{"compound": "Ga2PAs", "space_group": "R3m", "system": "ordered, space group R3m, 38% unlike pairs", "method": "GFN1-xTB (tight binding)", "total energy with respect to the R3m configuration with 25% unlike-atom pairs [meV atom⁻¹]": -3.118}